F-substituted hydroxylated MgO(111) (13.1 bridging OH/nm² before substitution, 9.8 OH/nm² replaced), reaction OH(surface) + HF(g) → F(surface) + H2O(g), periodic surface cell, 0.92 nm² in area | rev-vdW-DF2//r2SCAN+rVV10 (remark: not checked against measurements) | mean reaction energy (from zero up to this coverage) -0.74 eV | mean reaction energy (from 6.6 per nm² up to this coverage) -0.58 eV
H-covered Ag(111) at a coverage of 10.4 H atoms/nm², starting from the clean surface, reaction 1/2 H2(g) → H(surface), periodic surface cell, 0.86 nm² in area | rev-vdW-DF2//r2SCAN+rVV10 (remark: r2SCAN+rVV10 missed its lab check) | mean reaction energy (from zero up to this coverage) 0.19 eV | mean reaction energy (from 7.0 per nm² up to this coverage) 0.24 eV
initially bare GaAs(110), after adsorbing 17.7 H per nm², reaction 1/2 H2(g) → H(surface), 1.35 nm² cell | HSE06//r2SCAN+rVV10 (remark: r2SCAN+rVV10 missed its lab check on metals; a rebuilt layer, which a real surface needn't reach) | mean reaction energy (from zero up to this coverage) 0.11 eV | mean reaction energy (from 13.3 per nm² up to this coverage) 0.40 eV
initially bare Si(100), with buckled dimers (p(2×2)), after adsorbing 3.4 I per nm², reaction 1/2 I2(g) → I(surface), 1.18 nm² cell | rev-vdW-DF2//r2SCAN+rVV10 (remark: r2SCAN+rVV10 missed its lab check on metals) | mean reaction energy (from zero up to this coverage) -1.87 eV | mean reaction energy (from 1.7 per nm² up to this coverage) -1.87 eV
Cl-covered Ru(10-10) at a coverage of 1.1 Cl atoms/nm², starting from the clean surface, reaction 1/2 Cl2(g) → Cl(surface), periodic surface cell, 0.92 nm² in area | RPBE//r2SCAN+rVV10 (remark: r2SCAN+rVV10 missed its lab check; its electronic state is in doubt; r2SCAN+rVV10's magnetism here may be an artefact) | mean reaction energy (from zero up to this coverage) -2.22 eV
bare anatase TiO$_2$(001) after bromine-for-oxygen substitution (3.1 O nm⁻² replaced, Br:O exchange ratio 2:1), reaction O(surface) + 2 HBr(g) → 2 Br(surface) + H2O(g), periodic surface cell, 1.28 nm² in area | RPBE//r2SCAN+rVV10 (remark: not checked against measurements; a rebuilt layer, which a real surface needn't reach; the starting surface has a lower form) | mean reaction energy (from 1.6 per nm² up to this coverage) -0.20 eV
H adsorbed on clean NbN(100), coverage 10.3 nm⁻², reaction H(g) → H(surface), periodic surface cell, 0.78 nm² in area | rev-vdW-DF2//r2SCAN+rVV10 (remark: not checked against measurements; a rebuilt layer, which a real surface needn't reach) | mean reaction energy (from zero up to this coverage) -2.49 eV
H-capped 4H-SiC(0001) with 9.2 H per nm² swapped for Br (one H on every top Si before exchange), reaction H(surface) + HBr(g) → Br(surface) + H2(g), periodic surface cell, 0.98 nm² in area | r2SCAN+rVV10 (remark: this method missed its lab check on metals; a rebuilt layer, which a real surface needn't reach; on the hexagonally stacked one of this polytype's two terraces) | mean reaction energy (from zero up to this coverage) -0.33 eV | mean reaction energy (from 6.1 per nm² up to this coverage) 0.49 eV
S-covered Nb(110) at a coverage of 13.0 S atoms/nm², starting from the clean surface, reaction 1/2 S2(g) → S(surface), periodic surface cell, 0.92 nm² in area | rev-vdW-DF2//r2SCAN+rVV10 (remark: r2SCAN+rVV10 missed its lab check; a rebuilt layer, which a real surface needn't reach) | mean reaction energy (from zero up to this coverage) -3.28 eV | mean reaction energy (from 9.8 per nm² up to this coverage) -2.58 eV
Ge(100)-(2×1), with one OH and one H on each dimer, and every OH on the same side of the row, after replacing 0.8 OH per nm² by F, reaction OH(surface) + HF(g) → F(surface) + H2O(g), 1.28 nm² cell | RPBE//r2SCAN+rVV10 (remark: r2SCAN+rVV10 missed its lab check on metals) | mean reaction energy (from zero up to this coverage) -0.33 eV
hydroxylated, reconstructed tetragonal SrTiO$_3$(001) with a SrO termination, twofold Sr-bridging OH and lattice OH, following replacement of 1.7 OH per nm² by Cl, reaction OH(surface) + 1/2 Cl2(g) → Cl(surface) + 1/2 O2(g) + 1/2 H2(g), periodic surface cell, 1.21 nm² in area | r2SCAN+rVV10 (remark: not checked against measurements) | mean reaction energy (from zero up to this coverage) 0.44 eV
initially bare InP(110), after adsorbing 8.2 Br per nm², reaction Br(g) → Br(surface), 1.47 nm² cell | r2SCAN+rVV10 (remark: this method missed its lab check on metals; a rebuilt layer, which a real surface needn't reach) | mean reaction energy (from zero up to this coverage) -2.75 eV
S-covered Rh(100) at a coverage of 3.5 S atoms/nm², starting from the clean surface, reaction S(g) → S(surface), periodic surface cell, 1.15 nm² in area | rev-vdW-DF2//r2SCAN+rVV10 (remark: r2SCAN+rVV10 missed its lab check) | mean reaction energy (from zero up to this coverage) -6.14 eV
initially bare Ta(110), after adsorbing 19.6 O per nm², reaction 1/2 O2(g) → O(surface), 0.92 nm² cell | RPBE//r2SCAN+rVV10 (remark: r2SCAN+rVV10 missed its lab check; a rebuilt layer, which a real surface needn't reach) | mean reaction energy (from zero up to this coverage) -4.00 eV | mean reaction energy (from 13.0 per nm² up to this coverage) -3.66 eV
previously adsorbate-free (001) face of monoclinic-phase WO$_3$ in which 5.5 oxygen atoms per nm² have been exchanged for sulfur, reaction O(surface) + 1/2 S2(g) → S(surface) + 1/2 O2(g), periodic surface cell, 1.08 nm² in area | RPBE//r2SCAN+rVV10 (remark: not checked against measurements) | mean reaction energy (from zero up to this coverage) 2.02 eV
F-covered W(100) at a coverage of 20.0 F atoms/nm², starting from the clean surface, reaction F(g) → F(surface), periodic surface cell, 0.80 nm² in area | rev-vdW-DF2//r2SCAN+rVV10 (remark: r2SCAN+rVV10 missed its lab check; a rebuilt layer, which a real surface needn't reach; r2SCAN+rVV10's magnetism here may be an artefact) | mean reaction energy (from zero up to this coverage) -5.00 eV